DFT results

- bare W(110) surface, Si2Cl6 adsorbed on a full inhibitor layer of aniline (bound by aniline → C6H6N* + ½ H2; 2.7 per nm²), less one molecule per cell,, 1.48 nm² cell: rev-vdW-DF2//r²SCAN+rVV10 (remark: not checked against measurements) molecular adsorption energy (negative if bound) -0.70 eV
- bare Mo(110) surface, Mo(CO)6 adsorbed on a full inhibitor layer of iodoethane (bound by EtI → C2H5* + I*; 2.6 per nm²), 1.54 nm² cell: rev-vdW-DF2//r²SCAN+rVV10 (remark: not checked against measurements; it binds more strongly between the inhibitors; the inhibitors move aside, over an unknown barrier) molecular adsorption energy (negative if bound) -0.40 eV